Calculated properties

r2SCAN gives Ag3SnSr4 (Pmm2, no. 25) an E_form of -0.4 eV atom⁻¹.